DFT results

Calculations on an O atom (neighbours Ga at 1.86 Å (which has 4 O), Zn at 1.95 Å (4 O), Zn at 2.06 Å (4 O), Ga at 2.20 Å (4 O); 2.41 Å from the defect) at interstitial H (charge -1; as H on metal; nearest metals Ga at 1.6 Å, Zn at 2.3 Å, Zn at 2.5 Å, In at 3.1 Å and Ga at 3.1 Å) in a-InGaZnO₄ model prepared by cooling at 270 K/ps with LAK ΔSCF on r²SCAN geometries (remark: not checked against measurements; a learned potential made the glass; usually not the lowest form at this charge; without the cell's charged background, about 0.2 eV higher per unit of positive charge) yield an O 1s core-level binding energy shift relative to the O average in the defect-free film of -0.08 eV.